- (0001) slab in vacuum with 7 cation layers cleaved from bulk wurtzite AlN (space group P6_3mc), 2×2 cell, with 3 × (OH⁻ added on the positive face and H⁺ added on the negative face), doped with 1 Ga for Al per 33 Å² cell, dopants in the outermost cation layer at the polarization's negative face: PBEsol on r2SCAN+rVV10 geometries (remark: not checked against measurements) solution energy (taking up wurtzite GaN and giving off wurtzite AlN) -0.050 eV per Ga
- unsupported 6-cation-layer slab model of the rutile (P42/mnm) TiO₂ (110) surface, 2×1 cell, bare, doped with 2 Ga for Ti and 1 O vacancy per 38 Å² cell, dopants in the outermost cation layer: LDA on r2SCAN+rVV10 geometries (remark: not checked against measurements) solution energy (taking up β-Ga2O3 and giving off rutile TiO2) 0.579 eV per Ga, vacuum-level offset of the doped film minus that of the undoped film (dopant-side face relative to the opposite face) -0.33 eV
- isolated slab with 6 metal-atom layers built from bulk P42/nmc ZrO₂ in the (101) orientation, indexed on a 3.6 × 3.6 × 5.2 Å cell, bare, doped with 2 Ga for Zr and 1 O vacancy per 45 Å² cell, dopants in the middle layers: r2SCAN on r2SCAN+rVV10 geometries (remark: not checked against measurements; the doped film is only metastable) solution energy per Ga from beta-Ga₂O₃, precipitating monoclinic ZrO₂ 0.963 eV per Ga, absolute change on doping in the vacuum-level difference between the two faces 0.07 eV